Calculated properties

Formula & Space group & Case & Theory & Remark & Substitution energy [eV] \\
\hline
Mo$_{2}$TaW$_{2}$ & R-3m, no. 166 & substitutional vanadium on the W site, substitution level 1/14 & r²SCAN & - & -0.2 \\
Hg7STe6 & I-4m2 & Sb substituting for Hg (site 4 of 4), 1 in 14 & r²SCAN & doubtful & 1.6 \\
L12 Pt$_{3}$Ti & Pm-3m, no. 221 & Mo$_\text{Ti}$ center, substitution level 1/8 & r²SCAN & - & 3.3 \\
tetragonal O$_{3}$SrTi & - & Ce$_\text{Sr}$ center, substitution level 1/8 & PBEsol & - & -0.4 \\
Cl$_{6}$Cs$_{2}$Th & Fm-3m, no. 225 & Ba$_\text{Cs}$ center, substitution level 1/8 & PBEsol & - & 1.2 \\
GeNi$_{2}$ & P6$_{3}$/mmc, no. 194 & Sn$_\text{Ge}$ center, substitution level 1/12 & MACE-MPA-0 (machine-learned potential) & - & 0.6 \\
AlCu$_{2}$Ti & Fm-3m, no. 225 & Cd$_\text{Al}$ center, substitution level 1/8 & PBEsol & - & 0.8 \\
Al$_{2}$MgSe$_{4}$ & P-42m, no. 111 & Ga$_\text{Al}$ center, substitution level 1/8 & r2SCAN+SOC & doubtful: it includes the strain energy of another functional's geometry & 0.8 \\
P$_{5}$Sb & Cm, no. 8 & Ge$_\text{P}$ center (site 2 of 5), substitution level 1/30 & SCAN+rVV10 & doubtful: it includes the strain energy of another functional's geometry & 0.0 \\
BiLaY & I4/mmm, no. 139 & Sr$_\text{La}$ center, substitution level 1/10 & PBEsol & - & 0.7 \\
Al$_{2}$CS & P-4m2, no. 115 & Ge$_\text{C}$ center, substitution level 1/8 & LDA & doubtful: it includes the strain energy of another functional's geometry & 1.1 \\
Ge$_{4}$Ir & P3$_{1}$21, no. 152 & Ru$_\text{Ir}$ center, substitution level 1/6 & PET-OMAD-S (machine-learned potential) & - & 0.3 \\